Computed values

Compound  Case  Theory  Remark  Result
V_O with 2 N substituting for 2 adjacent O, near the amorphous SiO2/amorphous InGaZnO4 interface  2.2 Å into the amorphous InGaZnO4 from interface 1  HISS  one site in one model; the same calculation in HSE06 missed its lab check  +2/+1 trap level above the valence band edge of amorphous InGaZnO4 1.94 eV; +1/0 trap level above the valence band edge of amorphous InGaZnO4 2.18 eV
Ga vacancy containing 3 extra H near the interface of an amorphous Al2O3 film on amorphous InGaZnO4  2.2 Å into the amorphous InGaZnO4 from interface 1  HISS  one site in one model; includes a wider rearrangement of the stack; the same calculation in HSE06 missed its lab check  +3/+2 trap level above the valence band edge of amorphous InGaZnO4 1.63 eV